Formula & Theory & Energy relative to the initial configuration [eV] \\
\hline
Al2O3: α-Al2O3 with 2 N added and 1 O removed, in charge state −2, structure 3e4474 & PBEsol & -0.11 \\
Si: silicon with 1 O and 1 H added, and 1 Si removed, in charge state −1, structure 28529f & PBEsol & -1.88 \\
HfO2: monoclinic HfO2 with 2 Ta added, and 2 Hf and 1 O removed, in charge state +2, structure 70d07e & PBEsol & -0.35 \\
InSe: monolayer InSe with 2 O and 1 H added, and 1 In and 1 Se removed, structure 38bb87 & PBEsol & -2.41 \\
MgO: MgO with 2 B and 1 H added, and 3 Mg removed, in charge state −2, structure eed5be & r2SCAN & -0.04 \\
CdTe: CdTe with 1 As and 3 Se added, and 3 Te removed, in charge state +1, structure 5651e7 & PBEsol & 0.46 \\
SiC: 4H-SiC with 3 C removed, structure 6142cb & PBEsol & 0.46 \\
In2O3: In2O3 with 1 N, 2 O and 1 H added, structure 66b48b & r2SCAN & -0.12 \\
low quartz (SiO$_2$) incorporating an additional 1 N and 3 O (defect charge −1, geometry 780578) & PBEsol & -1.86 \\
BN: monolayer hexagonal BN with 1 C and 1 O added, and 3 B removed, structure ea5308 & PBEsol & -1.41 \\
InP: the InP(110) surface with 2 O and 1 S added, structure 66dc1c & r2SCAN & -0.58 \\
TiN: the TiN(001) surface with 1 O and 2 H added, and 1 Ti removed, structure e525e0 & PBEsol & -0.36 \\
GaN: the GaN(10−10) surface with 1 Mg and 1 O added, structure 3e1dbb & PBEsol & -0.52 \\
Cu: the Cu(100) surface with 1 Cu, 1 O and 1 H added, structure a1092b & PBEsol & -0.71 \\
AlN: AlN with 1 C, 1 Sc and 3 H added, and 1 Al removed, structure ff4498 & PBEsol & -4.02 \\
ZrO2: monoclinic ZrO2 with 1 Nb added, and 2 O and 1 Zr removed, in charge state +2, structure 24a4c6 & r2SCAN & -0.54 \\
MoS2: monolayer MoS2 with 2 C and 2 H added, and 2 S removed, structure 659845 & PBEsol & -0.31 \\
MoSe2: monolayer MoSe2 with 1 F, 2 Mo, 1 O and 2 H added, structure 6dc969 & r2SCAN & -1.25 \\
Ru: the Ru(0001) surface with 1 Cu, 1 O and 1 H added, structure 2b9a32 & PBEsol & -2.11 \\